Calculated properties

formula, symmetry, functional, remark, calculated VBM–CBM gap [eV]
BiGaO3 (bismuth gallium oxide), "P2_1/c, No. 14", r2SCAN, -, 3.57
BaHfWN4, P21/m, HSE06, -, 3.04
C15H8F3NO2, "Cc, No. 9", HSE06, -, 3.88
C3H4KN3O4, "C2/m, No. 12", HSE06, -, 5.97
RbTl2YCl6 (rubidium thallium yttrium chloride), "R3, No. 146", HSE06, -, 5.28
GaV4Te8, F-43m, HSE06, -, 0.00
Be2Am2GeO7, "P-42_1m, No. 113", HSE06, -, 3.15
U2NpHfN4, P2/m, HSE06, -, 0.00
C10H8N2O5, "Ima2, No. 46", r2SCAN+rVV10, -, 1.38
Nd2B6O10(OH)4·H2O, "C2/c, No. 15", HSE06, 4f levels left out, 7.32
Mn2ZrF8, I-4, HSE06, -, 5.87
Cs3Mo2Br9 (cesium molybdenum bromide), "P6_3/mmc, No. 194", r2SCAN+U+rVV10, -, 3.06
Mn-Cu-Au compound MnCu5Au4, "C2/m, No. 12", r2SCAN, -, 0.00
In2Se, Cmcm, HSE06, -, 0.00
FrAg(NO3)2, "C2/m, No. 12", HSE06, -, 4.55
Zr-Ir-Pt-Zn compound ZrIrPtZn, "I-4m2, No. 119", r2SCAN, -, 0.00
LaScRuSi2 (lanthanum scandium ruthenium silicide), "I-4m2, No. 119", HSE06, -, 0.00
BaYZn3GaO7, P63mc, GW (G₀W₀@r2SCAN), -, 4.65
La2TiVS6 (lanthanum titanium vanadium sulfide), "P2_1/c, No. 14", r2SCAN, -, 0.39
Lu2NiGeO6, "R-3, No. 148", HSE06, -, 5.21
MnInWO6 (manganese indium tungsten oxide), "P4_2nm, No. 102", HSE06, -, 2.34
ZrCoAs, Pnma, HSE06, -, 0.00
Zr8C3P2N3, P-3m1, r2SCAN, -, 0.00
Na2BiScS4 (sodium bismuth scandium sulfide), "P2/m, No. 10", HSE06, -, 2.71
MnCo3Al4, P4/mmm, r2SCAN, -, 0.00
Ca6PdSb2 (calcium palladium antimonide), "P-62m, No. 189", r2SCAN+rVV10, -, 0.00
ScCuSi (scandium copper silicide), "P6_3/mmc, No. 194", r2SCAN, -, 0.00
TiMoSb4 (titanium molybdenum antimonide), "Cm, No. 8", r2SCAN, -, 0.00
C6H5N3O, "P2_1/c, No. 14", HSE06, -, 4.15
ZnCr2O7 (zinc chromium oxide), "P2_1, No. 4", HSE06, -, 3.74
K2TbScTe4 (potassium terbium scandium telluride), "P2/m, No. 10", HSE06, 4f levels left out, 1.68
La6As2TeS3, C2/m, HSE06, -, 0.00